Within PBEsol, Sn3As2Se3Te3 (C2/m) is found to have a mean atomic volume of 26.6 Å3/atom.
Within HSE06, ScLaCd6 (P4/mmm) is found to have a DOS near EF (about ±0.2 eV) of 0.300 states/eV per atom.
Within r2SCAN, Hf4BC3 (Pm-3m) is found to have a bulk modulus B0 of 231 GPa.
NiGdO2 (P4/mmm) (at p = 4 GPa) was studied in HSE06, where its calculated VBM–CBM gap equals 0.00 eV.
Within PBEsol, YAu4Ag2 (I4/mmm) (+1% biaxial strain in the (001) plane) is found to have a DOS near EF (about ±0.2 eV) of 0.528 states/eV per atom, a ΔE vs. the undeformed cell of 2.062 meV/atom and an average in-plane stress (tensile positive) of 1.866 GPa.
Within r2SCAN, Bi3CuRh4La2 (P-4m2) is found to have a mean atomic volume of 22.0 Å3/atom.
Within PBEsol, Ga5AlCu2Ni2Ir2 (I4mm) is found to have a DOS near EF (about ±0.4 eV) of 0.316 states/eV per atom.
Within optB88-vdW, Mn2Ge (P6_3/mmc) (FM) is found to have a mean atomic volume of 12.8 Å3/atom.
Within SevenNet-l3i5 (machine-learned potential), SnTe2 (Fd-3m) is found to have an E_f of -0.08 eV/atom.
InWBa2O6 (Fm-3m) was studied in rSCAN, where its DOS near EF (about ±0.2 eV) equals 0.786 states/eV per atom.
B4PNSb2 (Pmm2) was studied in PBEsol, where its DOS near EF (about ±0.2 eV) equals 0.094 states/eV per atom.
Within MGGAC, PbCuHf (Pnma) is found to have a calculated VBM–CBM gap of 0.00 eV.